Calculated properties

Crystal & System & Functional & Remark & Mean length of the stretching bonds [Å] \\
\hline
(101)-oriented alpha-cristobalite SiO₂ with 4.9 Q3 Si-OH surface sites per nm² & band of the Si-O stretch of OH bonded to Si (mixed with the motion of the slab's own bonds; bend of OH bonded to Si; the higher in wavenumber of 2 such; 2 modes per cell) at the reacting site after the step O-H* + SiMe3(OEt) → O-SiMe2(OEt)* + CH4, 1.6 nm² cell & PBEsol & the product may have lower forms & 1.625 \\